We ran DD-r2SCAN on a missing O atom paired with Hf-site Lu in baddeleyite-type HfO₂ (at the O site with 3 Hf neighbors (average distance 2.08 Å), spin moment 0 μB in the -1 charge state and 1 μB in the -2 charge state) (remark: the pair isn't bound at some charges) and found that its charge-state transition level (-1/-2) referenced to the VBM is 6.10 eV and its charge-state transition level (-1/-2) under the CBM is 0.48 eV.